r²SCAN on HSE06 geometries run on monoclinic ZrO2 [P21/c], Mg on Zr's site next to N on O's site, charge 0, spin 1/2, on the O site with 3 Zr at a mean 2.09 Å, about C1 symmetry, nucleus: Zr with 6 O at 2.05 to 2.31 Å and 1 N at 2.26 Å, 2.26 Å from the atom with the most spin finished: quadrupole coupling eQVzz/h of ⁹¹Zr = -29.8 MHz, net spin on the atom (in its Voronoi cell) = -0.005 electrons